| Formula | Space group | System | Method | Remark | Surface energy γ [J/m^2] |
|---|---|---|---|---|---|
| thallium copper hafnium selenide (Tl2Cu2HfSe4) | No. 12 | (010) facet, t_film = 3.8 Å | PET-OMAD-S (machine-learned potential) | - | 0.3 |
| strontium ruthenium germanide (SrRuGe3) | No. 107 | (100) facet, t_film = 13.3 Å | HSE06 hybrid DFT | doubtful: it includes the strain energy of another functional's geometry | 0.9 |
| indium aluminum arsenide (InAl2As3) | No. 36 | (100) facet, t_film = 12.3 Å | SCAN+rVV10 | doubtful: it includes the strain energy of another functional's geometry | 0.8 |
| La-Pt-Pd-In compound LaPtPdIn | No. 160 | (11-20) facet, t_film = 4.6 Å | HSE06 hybrid DFT | doubtful: it includes the strain energy of another functional's geometry | 1.0 |